{"formula": "(112) Zn2GeS4 surface", "sg": "I-4", "xc": "HSE06, with the vacuum from r²SCAN+rVV10", "HSE06 depth of the valence band maximum below the vacuum level [eV]": 7.49, "E_vac − E_CBM (HSE06, most stable face) [eV]": 4.35}
{"formula": "(100) molybdenum dichloride dioxide surface", "sg": "Cc", "xc": "HSE06, with the vacuum from r²SCAN+rVV10", "HSE06 depth of the valence band maximum below the vacuum level [eV]": 8.87, "E_vac − E_CBM (HSE06, most stable face) [eV]": 5.71}
{"formula": "(010) Pb2Ti7SnO20 surface", "sg": "Cmm2", "case": "against: ZnO", "xc": "HSE06, with the vacuum from r²SCAN+rVV10", "HSE06 depth of the valence band maximum below the vacuum level [eV]": 8.20, "EA (HSE06) [eV]": 5.68}
{"formula": "(110) chalcopyrite copper gallium sulfide surface", "xc": "HSE06, with the vacuum from r²SCAN+rVV10", "HSE06 depth of the valence band maximum below the vacuum level [eV]": 6.00, "E_vac − E_CBM (HSE06, most stable face) [eV]": 3.79}
{"formula": "sodium hexachloropalladate(IV)", "sg": "R-3", "case": "(0001) face", "xc": "HSE06, with the vacuum from r²SCAN+rVV10", "HSE06 depth of the valence band maximum below the vacuum level [eV]": 8.48, "E_vac − E_CBM (HSE06, most stable face) [eV]": 5.84}
{"formula": "(01-12) PbZnF6 surface", "sg": "R-3", "xc": "HSE06, with the vacuum from r²SCAN+rVV10", "HSE06 depth of the valence band maximum below the vacuum level [eV]": 11.55, "EA (HSE06) [eV]": 7.42}
{"formula": "ilmenite-type MgSnO3", "sg": "R-3", "case": "(0001) surface", "xc": "HSE06, with the vacuum from r²SCAN+rVV10", "HSE06 depth of the valence band maximum below the vacuum level [eV]": 6.92, "EA (HSE06) [eV]": 2.35}
{"formula": "(001) Cd(BF4)I surface", "sg": "C2", "case": "atoms: as cut, against: CdTe", "xc": "HSE06, with the vacuum from r²SCAN+rVV10", "HSE06 depth of the valence band maximum below the vacuum level [eV]": 7.78, "EA (HSE06) [eV]": 3.85}
{"formula": "BiCuW2O8", "sg": "P-1", "case": "(001) surface", "xc": "HSE06, with the vacuum from r²SCAN+rVV10", "HSE06 depth of the valence band maximum below the vacuum level [eV]": 5.20, "E_vac − E_CBM (HSE06, most stable face) [eV]": 2.92}
{"formula": "(110) Tl3ICl2 surface", "sg": "P4/mmm", "xc": "HSE06, with the vacuum from r²SCAN+rVV10", "HSE06 depth of the valence band maximum below the vacuum level [eV]": 5.89, "E_vac − E_CBM (HSE06, most stable face) [eV]": 3.41}
{"formula": "(112) CrVO4-type thallium(III) phosphate surface", "xc": "HSE06, with the vacuum from r²SCAN+rVV10", "HSE06 depth of the valence band maximum below the vacuum level [eV]": 8.73, "EA (HSE06) [eV]": 6.15}
{"formula": "Li2SnS3", "sg": "C2/c", "case": "(13-3) surface", "xc": "HSE06, with the vacuum from r²SCAN+rVV10", "HSE06 depth of the valence band maximum below the vacuum level [eV]": 6.35, "E_vac − E_CBM (HSE06, most stable face) [eV]": 4.05}
{"formula": "(001) ScInF6 surface", "sg": "P2/c", "case": "against: InP", "xc": "HSE06, with the vacuum from r²SCAN", "HSE06 depth of the valence band maximum below the vacuum level [eV]": 12.31, "EA (HSE06) [eV]": 4.43}
{"formula": "(010) HfSnO4 surface", "sg": "Cmmm", "xc": "HSE06, with the vacuum from r²SCAN+rVV10", "HSE06 depth of the valence band maximum below the vacuum level [eV]": 8.68, "EA (HSE06) [eV]": 4.51}
{"formula": "(001) CuAlSnSe4 surface", "sg": "I-4", "case": "against: TiO2", "xc": "HSE06, with the vacuum from r²SCAN+rVV10", "HSE06 depth of the valence band maximum below the vacuum level [eV]": 5.53, "EA (HSE06) [eV]": 3.93}